Relaxed structures from a DFT study of a Ga dangling bond (backed by two As and one O) near the interface of Al2O3 on cation-terminated In0.5Ga0.5As(001)

They can include metastable forms and reference structures, such as a clean host or a free molecule. Learned potentials proposed many of the starting structures, and made any amorphous part.

A reaction's end (Al58As48FGa28H3In28O99), relaxed in r2SCAN:
265
Lattice="11.849 0 0 0 11.7451 0 0.4268 0.5867 31.418" pbc="T T T"
In 6.515 5.644 0.018
In 0.465 0.147 0.101
Ga 9.101 3.151 0.132
Ga 2.741 3.683 0.171
O 7.931 10.668 0.16
In 11.425 6.627 0.274
In 6.047 0.233 0.397
Ga 2.94 9.224 0.901
Ga 9.004 9.333 0.867
As 4.503 4.768 1.631
As 1.838 1.788 1.681
As 7.718 1.784 1.686
As 10.293 4.731 1.677
As 7.585 7.493 1.745
As 1.592 7.476 1.82
As 10.614 10.791 1.922
As 4.502 10.653 2.01
In 0.154 3.232 3.072
In 6.043 3.247 3.128
Ga 9.094 0.397 3.246
Ga 3.157 6.128 3.235
Ga 3.079 0.413 3.328
Ga 8.931 6.104 3.252
In 6.066 8.994 3.283
In 0.155 9.119 3.338
As 1.739 4.659 4.645
As 7.701 10.567 4.637
As 4.514 1.815 4.73
As 10.408 1.876 4.705
As 7.595 4.663 4.726
As 10.349 7.596 4.689
As 4.404 7.637 4.752
As 1.757 10.607 4.763
In 6.091 0.263 6.14
In 0.148 6.149 6.129
Ga 9.014 9.102 6.143
In 0.106 0.332 6.164
Ga 3.096 3.241 6.164
Ga 9.011 3.257 6.186
In 6.03 6.16 6.188
Ga 3.086 9.135 6.221
As 1.729 1.777 7.638
As 7.659 1.753 7.637
As 10.388 4.71 7.639
As 1.71 7.636 7.637
As 7.64 7.653 7.63
As 10.367 10.573 7.618
As 4.436 4.695 7.654
As 4.478 10.584 7.656
Ga 3.089 0.303 9.096
Ga 9.013 0.282 9.1
In 6.051 3.223 9.102
In 11.967 3.225 9.116
Ga 3.075 6.167 9.094
Ga 9.017 6.183 9.081
In 6.043 9.096 9.128
In 11.944 9.098 9.097
As 1.695 10.579 10.548
As 10.377 1.739 10.585
As 4.445 1.767 10.575
As 1.698 4.731 10.571
As 7.654 4.72 10.555
As 4.448 7.595 10.579
As 10.371 7.614 10.586
As 7.651 10.563 10.581
In 6.078 0.322 12.035
Ga 3.063 3.254 11.998
Ga 9.018 3.251 12.012
Ga 3.03 9.064 11.97
Ga 8.989 9.064 12.035
In 11.964 0.27 12.078
In 6.073 6.16 12.077
In 11.965 6.164 12.094
As 4.421 10.523 13.361
As 1.683 1.841 13.484
As 7.657 1.835 13.496
As 4.438 4.677 13.496
As 10.339 10.504 13.507
As 10.382 4.661 13.555
As 7.676 7.607 13.583
As 1.691 7.67 13.557
Ga 3.095 0.288 14.746
Ga 9.012 0.311 14.892
Ga 3.075 6.143 14.936
In 6.003 9.15 14.901
In 5.991 3.211 15.012
In 11.952 3.229 15.107
Ga 9.038 6.085 15.068
In 11.827 9.008 15.075
As 1.631 10.719 16.212
As 4.516 1.488 16.332
As 7.48 10.778 16.306
As 4.511 7.58 16.393
As 10.387 1.596 16.501
As 7.665 4.558 16.532
As 1.789 4.728 16.488
As 10.399 7.45 16.691
Ga 2.909 9.069 17.421
Ga 8.772 9.123 17.497
Ga 3.084 2.924 17.621
In 6.428 6.45 17.798
In 0.441 0.492 18.019
Ga 8.894 2.835 18.002
O 1.537 8.016 18.164
In 6.097 0.402 18.271
In 0.516 6.195 18.31
O 7.393 8.171 18.389
O 1.637 2.136 18.579
O 7.867 1.507 18.919
O 4.348 3.347 18.945
H 9.658 3.715 19.027
O 2.821 10.034 19.104
O 8.763 10.173 19.125
O 3.372 6.033 19.53
O 4.35 0.708 19.595
Al 1.369 8.991 19.605
O 5.739 10.255 19.67
O 0.753 4.634 19.773
Al 4.588 4.853 19.792
O 6.079 5.844 19.796
Al 7.234 9.307 19.754
O 11.514 9.338 19.845
O 11.685 11.765 19.952
Al 1.177 2.963 20.066
Al 10.212 10.648 20.124
Al 4.06 10.795 20.147
O 11.825 6.969 20.488
Al 4.396 2.258 20.56
Al 8.044 1.482 20.734
O 11.493 2.505 20.812
O 6.301 2.216 20.892
Al 3.119 6.819 21.02
O 2.293 8.329 20.967
O 9.605 0.5 21.109
O 2.624 2.93 21.087
O 7.211 8.22 21.192
Al 0.49 5.517 21.259
Al 11.026 8.347 21.344
O 4.772 4.035 21.381
Al 6.22 6.72 21.367
O 9.61 9.563 21.426
O 8.593 3.103 21.495
Al 11.449 0.847 21.627
O 3.225 10.62 21.815
Al 10.322 3.285 21.932
Al 6.74 3.697 21.904
O 7.37 11.924 21.894
O 2.154 5.659 22.021
O 4.575 6.912 22.01
O 4.335 1.215 22.154
O 10.984 4.908 22.236
O 1.276 0.915 22.38
Al 3.106 4.064 22.445
O 6.95 5.441 22.361
O 9.901 7.392 22.455
Al 8.505 8.556 22.49
O 0.359 9.048 22.533
Al 2.182 9.249 22.493
Al 6.018 1.101 22.578
Al 9.003 11.475 22.786
Al 2.911 12.124 22.795
O 10.884 11.437 23.032
O 11.031 2.304 23.234
O 6.547 2.703 23.354
Al 10.276 6.03 23.478
O 1.619 3.731 23.591
O 4.187 4.702 23.745
O 2.907 8.084 23.652
O 8.553 9.96 23.671
Al 1.055 2.048 23.778
Al 3.828 6.528 23.821
O 7.613 7.676 23.822
Al 11.82 10.217 23.828
O 8.846 1.151 23.933
Al 7.273 5.979 24.055
O 1.8 10.309 24.097
O 8.958 5.165 24.237
O 6.177 0.463 24.343
O 2.841 1.286 24.342
O 11.751 6.371 24.423
Al 7.349 1.772 24.592
Al 1.165 5.101 24.683
O 5.299 6.79 24.753
Al 10.324 1.645 24.877
Al 8.179 8.921 25.089
Al 2.406 8.953 25.117
O 12.105 1.404 25.206
O 2.616 5.918 25.235
O 11.019 9.535 25.239
Al 5.07 4.585 25.294
O 6.819 4.774 25.271
O 6.349 9.52 25.372
O 9.467 7.548 25.553
Al 8.554 4.12 25.71
Al 11.406 7.758 25.703
O 10.24 3.315 25.76
Al 6.112 11.211 25.794
Al 3.73 1.413 25.866
Al 5.386 8.145 25.899
O 7.84 2.496 26.069
O 4.698 2.958 26.066
O 1.247 8.287 26.235
O 3.723 8.725 26.248
O 0.984 4.301 26.257
O 9.758 12.216 26.257
O 4.615 11.762 26.538
O 8.571 9.679 26.692
Al 10.274 10.484 26.706
Al 0.727 0.996 26.815
O 4.5 5.346 26.945
Al 2.569 5.067 26.953
O 2.405 1.357 27.082
Al 11.405 3.64 27.076
Al 9.387 6.644 27.063
O 11.148 6.574 27.057
O 6.516 7.501 27.139
O 12.082 11.132 27.07
O 6.975 11.994 27.172
O 8.783 5.016 27.253
Al 8.471 1.244 27.36
Al 2.585 8.07 27.628
Al 4.812 3.722 27.83
O 11.574 2.044 27.852
O 3.002 3.672 28.029
O 1.921 6.396 27.999
Al 7.596 8.833 28.031
Al 5.572 6.322 28.211
O 10.78 9.454 28.233
Al 5.476 11.721 28.343
O 6.328 4.61 28.424
O 5.926 9.796 28.401
O 8.835 2.639 28.533
Al 12.093 6.186 28.463
O 8.841 7.465 28.458
O 4.132 7.555 28.471
Al 12.181 10.404 28.646
Al 3.004 1.876 28.698
O 4.918 2.151 28.695
Al 8.055 4.206 28.721
O 11.738 4.471 28.668
O 1.926 9.5 28.726
O 9.266 12.024 28.809
O 3.732 11.846 29.087
Al 10.566 1.419 29.226
Al 9.951 8.47 29.472
Al 5.161 8.586 29.45
O 8.354 9.499 29.522
H 3.332 5.334 29.616
H 5.162 2.247 29.674
O 6.231 7.198 29.747
O 11.399 7.171 29.682
O 11.779 11.79 29.728
Al 2.991 10.466 29.787
Al 8.127 11.177 29.847
O 6.548 11.981 29.801
O 1.763 2.17 29.925
Al 0.634 3.549 30.03
O 4.079 4.928 30.082
O 8.344 4.746 30.434
O 10.908 2.678 30.572
O 4.172 9.406 30.608
O 1.426 4.745 31.033
F 5.207 2.421 31.16
O 10.456 8.854 31.164
O 2.154 10.822 31.28

A reaction's end (Al58As48FGa28H3In28O99), relaxed in r2SCAN:
265
Lattice="11.849 0 0 0 11.7451 0 0.4268 0.5867 31.418" pbc="T T T"
In 6.54 5.672 0.027
In 0.474 0.137 0.056
Ga 9.086 3.13 0.141
O 7.957 10.647 0.116
In 11.439 6.569 0.265
In 6.152 0.122 0.449
Ga 2.54 3.702 0.36
Ga 9.026 9.318 0.847
Ga 2.937 9.189 0.875
As 1.753 1.752 1.745
As 7.715 1.783 1.73
As 10.258 4.722 1.694
As 4.455 4.823 1.652
As 1.577 7.467 1.83
As 7.576 7.506 1.759
As 10.608 10.8 1.912
As 4.478 10.636 2.006
In 0.083 3.227 3.131
In 6.003 3.259 3.137
Ga 9.091 0.385 3.269
Ga 3.117 6.148 3.285
Ga 8.91 6.104 3.267
In 6.033 8.988 3.302
In 0.131 9.118 3.329
Ga 3.071 0.394 3.352
As 7.681 10.557 4.646
As 4.493 1.814 4.742
As 1.707 4.651 4.667
As 7.567 4.662 4.735
As 10.332 7.596 4.696
As 10.375 1.855 4.755
As 4.385 7.637 4.788
As 1.735 10.593 4.772
In 6.074 0.258 6.15
In 0.12 6.149 6.147
In 0.096 0.317 6.19
Ga 3.069 3.235 6.182
Ga 8.973 3.253 6.209
In 6.011 6.153 6.212
Ga 3.063 9.136 6.244
Ga 8.993 9.094 6.154
As 7.62 7.65 7.644
As 10.343 10.564 7.632
As 7.629 1.748 7.656
As 1.71 1.772 7.658
As 4.411 4.688 7.668
As 10.359 4.707 7.651
As 1.685 7.633 7.652
As 4.457 10.587 7.669
Ga 3.07 0.301 9.116
Ga 8.991 0.277 9.113
In 6.023 3.219 9.122
In 11.941 3.222 9.128
Ga 3.051 6.162 9.107
Ga 8.994 6.18 9.098
In 6.02 9.094 9.14
In 11.919 9.092 9.114
As 10.354 1.735 10.594
As 4.422 1.762 10.593
As 1.674 4.727 10.58
As 7.63 4.716 10.566
As 4.426 7.591 10.587
As 10.349 7.608 10.6
As 1.672 10.575 10.559
As 7.629 10.56 10.591
In 6.058 0.318 12.049
Ga 8.995 3.248 12.022
Ga 3.038 3.252 12.01
Ga 3.008 9.059 11.979
Ga 8.966 9.061 12.046
In 11.942 0.267 12.089
In 6.05 6.158 12.088
In 11.944 6.159 12.107
As 4.398 10.519 13.367
As 1.659 1.839 13.492
As 7.636 1.833 13.505
As 4.416 4.674 13.502
As 10.317 10.501 13.514
As 10.36 4.656 13.563
As 7.654 7.605 13.589
As 1.67 7.667 13.564
Ga 3.073 0.286 14.75
Ga 8.992 0.309 14.9
Ga 3.053 6.14 14.943
In 5.983 9.149 14.908
In 5.969 3.208 15.021
In 11.931 3.227 15.119
Ga 9.016 6.082 15.075
In 11.805 9.005 15.082
As 1.61 10.717 16.212
As 4.496 1.482 16.334
As 7.459 10.779 16.309
As 4.494 7.576 16.394
As 10.367 1.593 16.508
As 7.645 4.555 16.536
As 1.769 4.726 16.493
As 10.377 7.448 16.693
Ga 2.892 9.066 17.415
Ga 8.753 9.124 17.5
Ga 3.065 2.92 17.624
In 6.412 6.451 17.801
In 0.422 0.487 18.025
Ga 8.874 2.831 18.01
O 1.518 8.015 18.154
In 6.079 0.401 18.279
In 0.493 6.196 18.313
O 7.374 8.172 18.39
O 1.617 2.131 18.578
O 7.849 1.503 18.923
O 4.334 3.34 18.94
H 9.637 3.718 19.029
O 2.806 10.032 19.095
O 8.744 10.176 19.124
O 3.363 6.028 19.516
O 4.33 0.706 19.592
Al 1.351 8.993 19.595
O 5.724 10.255 19.67
O 0.733 4.629 19.766
Al 4.576 4.846 19.786
O 6.067 5.838 19.793
Al 7.219 9.306 19.759
O 11.497 9.338 19.835
O 11.663 11.764 19.955
Al 1.156 2.959 20.066
Al 10.193 10.647 20.126
Al 4.042 10.793 20.144
O 11.798 6.962 20.474
Al 4.381 2.252 20.566
Al 8.021 1.476 20.742
O 11.47 2.504 20.808
O 6.282 2.207 20.893
Al 3.104 6.816 21.005
O 2.27 8.322 20.953
O 9.583 0.495 21.113
O 2.606 2.927 21.082
O 7.199 8.215 21.192
Al 0.469 5.514 21.252
Al 11.009 8.343 21.336
O 4.758 4.027 21.373
Al 6.207 6.716 21.364
O 9.594 9.552 21.417
O 8.572 3.099 21.497
Al 11.427 0.85 21.632
O 3.202 10.615 21.802
Al 10.302 3.286 21.931
Al 6.718 3.689 21.908
O 7.349 11.918 21.903
O 2.134 5.659 22
O 4.559 6.921 21.994
O 4.315 1.2 22.158
O 10.966 4.907 22.23
O 1.256 0.916 22.375
Al 3.081 4.071 22.433
O 6.933 5.436 22.36
O 9.895 7.39 22.459
Al 8.496 8.553 22.492
O 0.341 9.048 22.522
Al 2.162 9.245 22.478
Al 5.995 1.085 22.596
Al 8.983 11.481 22.798
Al 2.884 12.11 22.796
O 10.865 11.437 23.034
O 11.014 2.303 23.23
O 6.523 2.691 23.357
Al 10.274 6.027 23.481
O 1.607 3.735 23.592
O 2.889 8.087 23.638
O 4.168 4.724 23.709
O 8.546 9.959 23.671
Al 1.046 2.049 23.779
Al 3.815 6.541 23.811
O 7.606 7.678 23.822
Al 11.805 10.215 23.822
O 8.826 1.16 23.938
Al 7.266 5.982 24.05
O 1.788 10.315 24.079
O 8.951 5.167 24.237
O 2.808 1.278 24.338
O 11.751 6.36 24.426
O 6.165 12.192 24.362
Al 7.323 1.768 24.605
Al 1.175 5.101 24.704
O 5.293 6.793 24.737
Al 10.311 1.651 24.876
Al 8.171 8.922 25.093
Al 2.399 8.961 25.103
O 12.09 1.418 25.21
Al 5.054 4.6 25.248
O 2.626 5.924 25.241
O 11.01 9.534 25.235
O 6.808 4.766 25.252
O 6.348 9.516 25.384
O 9.46 7.545 25.553
Al 8.542 4.121 25.705
Al 11.397 7.755 25.7
O 10.234 3.325 25.763
Al 6.084 11.2 25.832
Al 3.7 1.419 25.86
Al 5.39 8.136 25.905
O 4.672 2.962 25.973
O 7.83 2.501 26.074
O 1.239 8.293 26.218
O 3.721 8.729 26.227
O 1.01 4.291 26.276
O 9.748 12.217 26.25
O 4.58 11.77 26.535
O 8.576 9.678 26.697
Al 10.271 10.483 26.703
Al 0.717 1.007 26.819
O 4.526 5.319 26.907
Al 2.602 5.073 26.989
O 11.134 6.557 27.047
O 2.384 1.403 27.087
Al 11.412 3.642 27.071
Al 9.37 6.632 27.057
O 6.553 7.444 27.098
O 12.076 11.139 27.062
O 6.949 12.026 27.183
O 8.747 5.008 27.258
Al 8.464 1.242 27.352
Al 2.587 8.064 27.605
Al 4.846 3.631 27.738
O 11.557 2.048 27.856
O 1.91 6.413 27.976
Al 7.603 8.814 28.033
O 3.062 3.706 28.079
Al 5.582 6.292 28.149
O 10.794 9.439 28.227
Al 5.42 11.987 28.345
O 6.288 4.566 28.45
Al 12.096 6.186 28.445
O 4.148 7.526 28.418
O 5.999 9.704 28.396
O 4.917 2.056 28.533
O 8.831 2.626 28.547
O 8.847 7.442 28.466
Al 12.188 10.4 28.632
Al 3.032 1.909 28.703
Al 8.032 4.188 28.726
O 11.734 4.473 28.665
O 1.931 9.493 28.707
O 9.251 12.008 28.789
O 3.685 11.865 29.117
Al 10.533 1.422 29.216
Al 5.17 8.55 29.421
Al 9.969 8.452 29.469
O 8.39 9.467 29.532
O 6.184 7.112 29.745
O 11.404 7.154 29.679
O 11.765 11.79 29.714
Al 2.998 10.448 29.772
Al 8.098 11.14 29.796
O 6.523 11.941 29.818
O 1.764 2.201 29.941
H 5.258 2.243 30.047
Al 0.612 3.557 30.026
F 4.125 4.49 30.366
O 8.315 4.721 30.45
O 10.889 2.677 30.574
O 4.167 9.366 30.585
O 5.368 2.366 31.045
O 1.332 4.785 31.068
H 5.348 3.325 31.163
O 10.472 8.818 31.174
O 2.145 10.791 31.27

A reaction's end (Al58As48FGa28H3In28O99), relaxed in r2SCAN:
265
Lattice="11.849 0 0 0 11.7451 0 0.4268 0.5867 31.418" pbc="T T T"
In 6.492 5.635 0.048
In 0.463 0.1 0.135
Ga 9.096 3.144 0.122
Ga 2.939 3.357 0.232
O 7.833 10.668 0.214
In 11.373 6.715 0.311
In 5.827 0.364 0.369
Ga 2.936 9.191 0.936
Ga 8.932 9.35 0.877
As 7.654 1.778 1.645
As 4.478 4.745 1.649
As 10.297 4.724 1.655
As 1.757 1.698 1.809
As 7.563 7.473 1.756
As 1.56 7.47 1.854
As 10.567 10.772 1.934
As 4.467 10.648 2.038
In 0.102 3.211 3.103
In 6.024 3.243 3.145
Ga 9.027 0.378 3.229
Ga 3.112 6.088 3.242
Ga 8.916 6.079 3.251
In 6.042 8.98 3.283
Ga 3.01 0.338 3.401
In 0.112 9.113 3.362
As 7.663 10.551 4.647
As 4.481 1.79 4.733
As 10.336 1.857 4.709
As 1.702 4.632 4.664
As 7.577 4.648 4.738
As 4.368 7.616 4.744
As 10.316 7.573 4.702
As 1.707 10.555 4.831
In 0.116 6.129 6.141
In 6.054 0.249 6.15
In 11.902 0.327 6.172
Ga 3.073 3.217 6.171
Ga 8.971 3.236 6.207
In 5.999 6.151 6.184
Ga 8.98 9.085 6.15
Ga 3.056 9.086 6.251
As 1.694 1.76 7.643
As 7.607 7.637 7.637
As 10.33 10.557 7.63
As 7.621 1.732 7.655
As 4.41 4.68 7.656
As 10.356 4.691 7.651
As 1.678 7.602 7.663
As 4.447 10.561 7.665
Ga 3.056 0.284 9.098
Ga 8.981 0.265 9.113
In 6.02 3.212 9.111
In 11.941 3.211 9.125
Ga 3.051 6.14 9.109
Ga 8.988 6.169 9.086
In 6.016 9.083 9.138
In 11.915 9.086 9.103
As 10.349 1.726 10.592
As 4.413 1.752 10.577
As 1.672 4.712 10.583
As 7.626 4.707 10.562
As 4.422 7.58 10.588
As 10.343 7.601 10.591
As 7.622 10.548 10.593
As 1.667 10.564 10.555
In 6.051 0.315 12.037
Ga 3.038 3.238 12.005
Ga 8.993 3.241 12.016
Ga 3.007 9.052 11.974
Ga 8.965 9.051 12.041
In 11.939 0.26 12.083
In 6.05 6.15 12.084
In 11.941 6.155 12.097
As 4.397 10.515 13.364
As 1.66 1.829 13.491
As 7.632 1.827 13.5
As 4.416 4.665 13.5
As 10.315 10.495 13.511
As 10.359 4.652 13.558
As 7.654 7.597 13.589
As 1.668 7.66 13.561
Ga 3.075 0.281 14.749
Ga 8.991 0.305 14.893
Ga 3.054 6.134 14.936
In 5.984 9.147 14.901
In 5.971 3.204 15.016
In 11.933 3.225 15.108
Ga 9.016 6.075 15.07
In 11.806 9.002 15.074
As 1.61 10.713 16.21
As 4.495 1.481 16.336
As 7.46 10.777 16.308
As 4.494 7.574 16.389
As 10.368 1.593 16.501
As 7.645 4.552 16.537
As 1.769 4.723 16.49
As 10.375 7.448 16.689
Ga 2.896 9.066 17.413
Ga 8.754 9.126 17.499
Ga 3.069 2.923 17.624
In 6.416 6.456 17.794
In 0.427 0.495 18.014
Ga 8.881 2.835 18.003
O 1.524 8.014 18.16
In 6.085 0.407 18.273
In 0.485 6.201 18.296
O 7.377 8.175 18.394
O 1.625 2.133 18.586
O 7.857 1.507 18.923
O 4.339 3.348 18.943
H 9.65 3.714 19.027
O 2.811 10.038 19.094
O 8.748 10.178 19.127
O 3.378 6.041 19.517
O 4.338 0.716 19.599
Al 1.354 9 19.592
O 5.726 10.261 19.677
O 0.745 4.637 19.763
Al 4.587 4.856 19.784
O 6.077 5.848 19.795
Al 7.221 9.313 19.758
O 11.501 9.345 19.841
O 11.673 11.768 19.949
Al 1.166 2.967 20.069
Al 10.198 10.652 20.125
Al 4.045 10.803 20.143
O 11.803 6.974 20.478
Al 4.39 2.263 20.566
Al 8.037 1.485 20.739
O 11.485 2.51 20.826
O 6.294 2.216 20.894
Al 3.115 6.838 20.996
O 2.274 8.34 20.957
O 9.597 0.503 21.111
O 2.617 2.945 21.087
Al 0.487 5.528 21.243
O 7.207 8.226 21.198
Al 11.015 8.353 21.34
O 4.774 4.042 21.374
Al 6.217 6.728 21.361
O 9.602 9.561 21.425
O 8.589 3.107 21.498
Al 11.444 0.844 21.616
O 3.203 10.639 21.803
Al 10.317 3.293 21.945
Al 6.732 3.699 21.898
O 7.368 11.937 21.912
O 2.149 5.682 22.001
O 4.57 6.95 21.995
O 4.326 1.224 22.166
O 10.992 4.917 22.229
O 6.959 5.446 22.349
O 1.261 0.935 22.38
Al 3.095 4.089 22.434
O 9.896 7.396 22.467
Al 8.499 8.564 22.497
O 0.343 9.056 22.533
Al 2.161 9.272 22.477
Al 6.01 1.109 22.592
Al 8.997 11.491 22.803
Al 2.893 12.136 22.801
O 10.878 11.45 23.028
O 11.023 2.34 23.267
O 6.549 2.713 23.354
Al 10.303 6.033 23.473
O 1.615 3.751 23.593
O 2.894 8.127 23.64
O 4.167 4.769 23.702
O 8.547 9.965 23.676
Al 1.043 2.065 23.784
Al 3.807 6.581 23.779
O 7.6 7.677 23.831
Al 11.807 10.229 23.827
O 8.856 1.16 23.96
Al 7.355 5.963 24.023
O 1.785 10.343 24.081
O 8.994 5.152 24.231
O 2.813 1.306 24.345
O 6.185 0.475 24.354
O 11.753 6.371 24.444
Al 7.353 1.787 24.597
Al 1.167 5.104 24.694
O 5.226 6.795 24.797
Al 10.326 1.682 24.912
Al 8.163 8.933 25.101
Al 2.395 8.994 25.108
O 12.107 1.438 25.232
Al 5.058 4.745 25.249
O 2.606 5.964 25.219
O 11.012 9.558 25.246
O 6.826 4.816 25.256
O 6.337 9.531 25.385
O 9.464 7.562 25.568
Al 8.566 4.143 25.734
Al 11.398 7.771 25.72
O 10.262 3.356 25.809
Al 6.09 11.226 25.812
Al 3.712 1.47 25.859
Al 5.369 8.162 25.933
O 4.609 3.066 25.973
O 7.841 2.527 26.069
O 1.236 8.318 26.222
O 3.707 8.78 26.244
O 9.765 0.501 26.295
O 1.048 4.311 26.291
O 4.585 11.805 26.506
O 8.568 9.709 26.691
Al 10.274 10.504 26.707
Al 0.74 1.035 26.841
Al 2.592 5.2 26.92
O 4.496 5.362 26.945
O 2.408 1.486 27.109
Al 11.445 3.667 27.119
O 11.141 6.574 27.08
Al 9.375 6.675 27.087
O 6.526 7.498 27.138
O 12.114 11.162 27.083
O 6.958 12.045 27.171
O 8.755 5.054 27.268
Al 8.469 1.271 27.389
Al 2.584 8.118 27.624
Al 4.897 3.634 27.706
O 11.575 2.061 27.885
O 1.909 6.462 27.984
Al 7.592 8.883 28.045
O 3.029 3.864 28.209
Al 5.565 6.324 28.203
O 10.781 9.472 28.222
Al 5.453 11.954 28.333
O 6.304 4.579 28.407
O 4.146 7.587 28.434
O 5.976 9.789 28.43
O 4.846 2.053 28.468
O 8.817 2.672 28.53
Al 12.1 6.213 28.492
O 8.833 7.504 28.477
Al 8.039 4.224 28.729
O 11.812 4.482 28.716
O 1.91 9.488 28.737
Al 12.182 10.412 28.65
Al 3.084 1.677 28.767
O 9.23 12.062 28.861
H 3.182 4.385 29.048
O 3.73 11.748 29.097
Al 10.579 1.4 29.257
Al 9.939 8.515 29.48
Al 5.184 8.584 29.451
O 8.37 9.55 29.534
O 11.401 7.203 29.705
O 6.2 7.148 29.759
Al 2.993 10.387 29.823
O 11.758 11.765 29.755
O 6.511 12.071 29.816
O 1.782 2.052 29.888
Al 8.071 11.218 29.9
Al 0.702 3.474 30.047
F 4.182 4.891 30.124
H 4.999 2.644 30.295
O 8.322 4.75 30.441
O 10.928 2.666 30.582
O 4.173 9.344 30.641
O 1.665 4.51 31.048
O 4.704 2.497 31.21
O 10.424 8.886 31.178
O 2.145 10.771 31.298
